1. tetragonal Y-Sc-Ir compound Y₃ScIr₄ in P4/mmm, neutral interstitial O (Oᵢ), 32-atom cell, from the pure elements: PBEsol energy of formation -3.06 eV
2. rhombohedral InAl₄AsSb₄ in R3m, neutral Al-on-As antisite defect (Al_As), 70-atom cell, from the pure elements: LDA (remark: doubtful: it includes the strain energy of another functional's geometry) energy of formation 2.48 eV
3. tetragonal In₃PAsSb in P4̄m2, neutral In vacancy (V_In) (next to 2 As and 2 P), 24-atom cell, from the pure elements: PBEsol (remark: doubtful) energy of formation 3.56 eV
4. orthorhombic indium gallium phosphide In₅GaP₆ in C222, neutral P self-interstitial (Pᵢ), 24-atom cell, from the pure elements: SOGGA (remark: doubtful: it includes the strain energy of another functional's geometry) energy of formation 2.72 eV
5. CsVS2O8 in P-3, neutral Li interstitial, 36-atom cell, from the pure elements: r2SCAN energy of formation -1.99 eV
6. CdZnIn4O8 in C2/m, neutral Zn interstitial, 28-atom cell, from the pure elements: SevenNet-l3i5 (machine-learned potential) energy of formation 1.87 eV
7. trigonal Ga₂Al₂TeSe₃ in P3m1, neutral Al vacancy (V_Al) (site 2 of 4), 48-atom cell, from the pure elements: r2SCAN+D3(BJ) energy of formation 3.16 eV
8. tetragonal hafnium nickel germanide HfNiGe₂ in P4/nmm, neutral Ge self-interstitial (Geᵢ), 32-atom cell, from the pure elements: r2SCAN energy of formation 3.26 eV
9. cubic Hf₄BN₃ in Pm3̄m, neutral B vacancy (V_B), 32-atom cell, from the pure elements: HSE06 (remark: doubtful: it includes the strain energy of another functional's geometry) energy of formation 1.05 eV
10. tetragonal Mo-Cr compound Mo₄Cr in I4/m, neutral Mo vacancy (V_Mo), 25-atom cell, Mo-rich: HSE06 (remark: doubtful: it includes the strain energy of another functional's geometry) energy of formation 3.66 eV
11. HgAl2SeTe3 in P1, neutral Al vacancy (site 1 of 2), 35-atom cell, from the pure elements: r2SCAN energy of formation 3.04 eV
12. cubic Pd₃Sb₂S₂ in I2₁3, neutral interstitial B (Bᵢ), 28-atom cell, from the pure elements: MS1 (remark: doubtful: it includes the strain energy of another functional's geometry) energy of formation 1.95 eV
13. tetragonal hafnium nickel silicide Hf₄NiSi in I422, neutral Si vacancy (V_Si), 24-atom cell, from the pure elements: PBEsol energy of formation 3.59 eV
14. monoclinic yttrium scandium nitride Y₃Sc₅N₈ in Cm, neutral N vacancy (V_N) (site 5 of 8), 32-atom cell, from the pure elements: HSE06 (remark: doubtful: it includes the strain energy of another functional's geometry) energy of formation 3.63 eV
15. Pd15CuIn4 in P4/mmm, neutral Pd vacancy (site 5 of 6), 40-atom cell, from the pure elements: PBEsol energy of formation 1.23 eV
16. tetragonal cadmium mercury sulfide CdHg₂S₃ in I4̄m2, neutral S vacancy (V_S) (next to 2 Cd and 2 Hg), 30-atom cell, from the pure elements: HSE06 (remark: doubtful: it includes the strain energy of another functional's geometry) energy of formation 2.03 eV